Compound; Space group; Case; Functional; Remark; Calculated band gap [eV]
Cs2SeCl2Br4; I4/mmm; -; DFT (LDA); -; 1.95
Ba₂CaTaO₆ (barium calcium tantalum oxide); C2/m; (001)-plane biaxial strain: -1%; MS1; -; 0.00
perovskite F₃KYb; -; -; DFT-HSE06; 4f levels left out; 8.51
TiMnIrRu intermetallic; P4₂/mmc; -; HSE03; -; 0.00
CuF₄Ge; C2/c; -; PBE0; -; 3.54
KNaAl₂Ge₂ (potassium sodium aluminum germanide); P4mm; under 8 GPa; DFT-HSE06; -; 0.00
CaHg3STe3; Amm2; -; HSEsol; -; 0.00
HfNb₂TiO₈ (hafnium niobium titanium oxide); P2/m; -; DFT (LDA); -; 0.00
cubic perovskite GeO₃Ti; -; -; HSEsol; -; 3.10
Mg₅AgIn intermetallic; P4/mmm; -; DFT-HSE06; -; 0.00
C₂Ge₃Pb₅; R3m; -; WC; -; 0.00
Mg2NiAl; P63/mmc; +1.5% uniaxial strain along [1-100]; DFT-r2SCAN; -; 0.00